Computed values

DFT-r2SCAN gives Ca8Pd3Au2 [Cmmm] a permittivity at 633 nm (ε1) of -11 and a permittivity at 633 nm (ε2) of 10. r²SCAN shifted to the HSE06 gap+SOC predicts that Bi₂HgK₂Rb₂ [R3̄m] has a refractive index at long wavelengths of 2.63, an electronic permittivity of 6.92, a refractive index at 589 nm of 3.22, a birefringence at long wavelengths of 0.863, a birefringence at 589 nm of 1.823 and an onset of direct absorption at 1 per μm of 1.13 eV. r²SCAN+rVV10 gives CaO₂H₂ [P3̄m1] a mean Bader basin volume (Ca) of 12.0 Å³, a mean Bader basin volume (O) of 17.7 Å³ and a mean Bader basin volume (H) of 2.5 Å³. DFT-r2SCAN predicts that MgCa₂Si₂ [P4/mbm] has a magnetisation of 0.052 T and a spin polarisation at Fermi level of 27 %. r²SCAN+rVV10 shifted to the HSE06 gap gives Ta(NH3)3F5 [P21/c] an onset of direct absorption at 1 per μm of 6.80 eV, a calculated onset above band gap of 0.07 eV, an onset of direct absorption at 10 per μm of 8.32 eV, a direct absorption at 589 nm of 0.00 per μm and an efficiency of an ideal solar cell 0.5 μm thick by direct absorption of 0.0 %. DFT-r2SCAN predicts that CdC₂H₃PO₃·H₂O [Pmn2₁] has a r2SCAN gap without the coupling of 4.57 eV. DFT-r2SCAN gives Ru₂ZnO₆ [P4₂/mnm] an electrons per atom (filled shells, Zn 3d) of 9.9, a band centre from the valence band top (filled shells, Zn 3d) of -5.18 eV, an electrons per atom (filled shells, Ru 4d) of 5.6, a band centre from the valence band top (filled shells, Ru 4d) of -4.38 eV, an electrons per atom (filled shells, O 2p) of 4.9 and a band centre from the valence band top (filled shells, O 2p) of -3.87 eV. DFT-r2SCAN gives Sn₂CuAgS₄ [Fmm2] a colour CIELAB (L*) of 63, a colour CIELAB (a*) of 0.00, a colour CIELAB (b*) of 9 and a colour CIELAB (C*) of 9. r²SCAN+rVV10 gives La₃P₂S [P3̄m1] an electrons per atom (filled shells, La 5d) of 2.0, an electrons per atom (filled shells, La 4f) of 0.2, a band centre from the Fermi level (filled shells, La 4f) of -2.36 eV, an electrons per atom (filled shells, P 3p) of 3.8, a band centre from the Fermi level (filled shells, P 3p) of -2.42 eV and an electrons per atom (filled shells, S 3p) of 4.6. r²SCAN+rVV10 predicts that NaScIn2I6 [R3] has a nearest neighbours (Sc–I) of 2.87 Å, a nearest neighbours (Na–I) of 3.09 Å and a nearest neighbours (In–I) of 3.45 Å. DFT-r2SCAN predicts that Pd₂RhCr [P4/mmm] has a states at the Fermi level of 1.24 per eV per atom. As measured, Ir2USi2 (CaBe2Ge2 type, P4/nmm) has a band gap of 0 eV (a metal, no gap). DFT-r2SCAN predicts that Ir₂USi₂ [I4/mmm] has a calculated band gap of 0.00 eV. r²SCAN+rVV10 predicts that UAgKSe₃ [Cmcm] has a magnetic moment of 0.33 μB per atom. DFT-r2SCAN predicts that Cs2HgZn2H6 [P-1] has an electrons per atom (filled shells, Cs 5p) of 6.0, a band centre from the valence band top (filled shells, Cs 5p) of -7.89 eV, an electrons per atom (filled shells, Hg 5d) of 10, a band centre from the valence band top (filled shells, Hg 5d) of -5.16 eV, an electrons per atom (filled shells, Zn 3d) of 10 and a band centre from the valence band top (filled shells, Zn 3d) of -5.58 eV. DFT-r2SCAN predicts that NbMgYBaO₆ [P1] has a mean Bader charge (Ba) of 1.55 e, a mean Bader charge (Y) of 2.24 e, a mean Bader charge (Mg) of 1.76 e, a mean Bader charge (Nb) of 2.81 e and a mean Bader charge (O) of -1.39 e. r²SCAN+rVV10 gives SnRbCs₂Sb₂ [Ibam] a states at the Fermi level per eV per atom of its element (Sn 5s) of 0.43, a states at the Fermi level per eV per atom of its element (Sn 5p) of 0.067, a states at the Fermi level per eV per atom of its element (Sb 5s) of 0.011 and a states at the Fermi level per eV per atom of its element (Sb 5p) of 0.60. r²SCAN+rVV10 shifted to the HSE06 gap gives Na3Br2Cl [Immm] an onset of direct absorption at 1 per μm of 5.74 eV, a calculated onset above band gap of 0.09 eV, an onset of direct absorption at 10 per μm of 6.50 eV, a direct absorption at 589 nm of 0.00 per μm and an efficiency of an ideal solar cell 0.5 μm thick by direct absorption of 0.0 %. r²SCAN+rVV10 predicts that Bi2In3S7 [Cmc21] has a nearest neighbours (In–S) of 2.50 Å and a nearest neighbours (Bi–S) of 2.72 Å. DFT-r2SCAN predicts that Pb₃Mg₅K₂ [I4/mmm] has a nearest neighbours (Mg–Pb) of 2.93 Å, a nearest neighbours (Mg–Mg) of 3.14 Å and a nearest neighbours (K–Pb) of 3.76 Å. DFT-HSE06 gives MnZnNd₂O₆ [C2/m] (remark: 4f levels left out) a calculated least direct gap of 3.67 eV. DFT-r2SCAN gives SnFeSc₂Si [C2/m] a states at the Fermi level of 0.48 per eV per atom. r²SCAN+rVV10 predicts that Sn₂SrSe₄ [Cmcm] has a resistivity times mean free path along worst axis of 264 ×10⁻¹⁶ Ω m². r²SCAN+rVV10 predicts that C14H16O8S [P21] has a distance to the next valence band of 0.02 eV. DFT-r2SCAN gives PtRuWV [Pmmm] a states at the Fermi level of 0.69 per eV per atom.